Calculated properties

HSE06 run on calcium metaantimonate (CaSb₂O₆) in P4₂/mnm finished: calculated least direct gap = 2.74 eV, density = 5.67 g/cm³, energy above competing phases = 121 meV/atom
HSE06 run on Mg2 S3 Zn1 in Cc finished: calculated least direct gap = 4.14 eV
r²SCAN run on gallium(III) sulfide (Ga₂S₃) in I4₁md, non-spin-polarized finished: calculated least direct gap = 3.07 eV [expt.: Ga2S3 (Cc): band gap 3.4 eV]
HSEsol run on Ga2GeTe in I-42d finished: calculated least direct gap = 1.10 eV, calculated band gap with spin-orbit coupling = 0.91 eV, density = 5.45 g/cm³, energy above competing phases = -15 meV/atom